DFT results

- Zr3Al2O (space group P4_132), N_O defect, 1 in 4: WC (remark: doubtful: it includes the strain energy of another functional's geometry) substitution energy E_sub 1.63 eV
- FeCoSb4 (space group P2/m), (110) face, 11.2 Å film: PBEsol net magnetic moment μ 0.08 μB per atom
- SiS (silicon monosulfide) (space group Cmc2_1): rVV10 average volume per atom 22.4 Å3/atom
- Sc4IrNi2 (space group R-3m), neutral H interstitial, 28-atom cell: HSE06 DOS near E_F (about ±0.4 eV) 0.392 states/eV per atom
- Mg2ScPd2 (space group P-3m1), (0001) face, 11.0 Å film: TM (remark: doubtful: it includes the strain energy of another functional's geometry) surface energy γ 0.93 J m⁻²
- CdHg4Se3Te2 (space group Imm2), (100) face, 8.9 Å film: BLYP theoretical band-gap energy 0.55 eV
- AgCu3Au4Sn4 (space group C2/m), (010) face, 13.1 Å film: HISS theoretical band-gap energy 0.00 eV
- Zr6AgIn (space group Pm-3), Mg_In defect, 1 in 4: r2SCAN+D3(BJ)-ATM+SOC substitution energy E_sub 1.65 eV
- La3CoBi (space group R-3m), Si_Bi defect, 1 in 7: r²SCAN DOS near E_F (about ±0.4 eV) 0.837 states/eV per atom
- rock-salt SnSe (space group Fm-3m), Ta substituting for Sn, 1 in 16: PBEsol (remark: doubtful) substitution energy E_sub 1.67 eV
- HfZrSn (space group Pnma), (100) surface, 11.7 Å film: HSE06 DOS near E_F (about ±0.2 eV) 0.772 states/eV per atom
- NiNb2S4Se2 (space group C2/m), two-dimensional (2D) nanosheet, 2 layers: HSE06+D3(BJ) DOS near E_F (about ±0.2 eV) 0.141 states/eV per atom